DFT-r2SCAN predicts that ordered Hf0.5Ti0.5O2 [P2_1/m] has a volume of 10.7 Å³ per atom.
PBEsol+D3(BJ) predicts that brownmillerite In2Ba2O5 has an energy of formation of -2.30 eV per atom.
DFT-PBEsol predicts that ordered FeSe0.5Te0.5 [P-6m2] (-1.5% axial strain in the [1-100] direction) has a density of states within about 0.2 eV of the Fermi level of 0.983 states/eV per atom, a spin polarisation near the Fermi level of -19.71 %, a largest spin moment on one atom of 1.627 μB, an energy relative to the unstrained cell of 1.331 meV/atom and a uniaxial stress, positive in tension of -1.696 GPa.
PBE+D3(BJ) predicts that Cu6STe5 [Pmm2] has a volume of 20.4 Å³ per atom.
r2SCAN+rVV10 gives NiCoFe2 [P4/mmm] a theoretical band gap of 0.00 eV.
DFT-PBEsol gives Ga4Mn [Im-3m] (remark: doubtful) a density of states within about 0.4 eV of the Fermi level of 0.373 states/eV per atom.
PET-OMat-S (machine-learned potential) predicts that ordered Zn2Sn0.5Si0.5O4 [I-4] ((110) in-plane biaxial strain of -0.5%) (remark: without LO-TO splitting) has a top optical phonon of 831 cm⁻¹.
DFT-PBEsol gives Hg2SSe [P3m1] (+1% uniaxial strain along [0001]) (remark: without LO-TO splitting) a top optical phonon of 242 cm⁻¹.
PBEsol+D3 predicts that PbSiGe6 [Amm2] (+1.6% [010] uniaxial strain, lateral dimensions fixed) has an energy relative to the unstrained cell of 2.187 meV/atom and a uniaxial stress, positive in tension of 1.758 GPa.
DFT-PBE predicts that SrY2SnO6 [R32] has a lowest optical phonon at the zone centre (negative if imaginary) of -166.4 cm⁻¹.
DFT-PBEsol gives Sc3AlN4 [Cmmm] (+1% uniaxial strain along [001]) a volume of 10.6 Å³ per atom.
rSCAN predicts that Al3B3N5As [P3m1] (remark: doubtful) has a density of states within about 0.4 eV of the Fermi level of 0.068 states/eV per atom.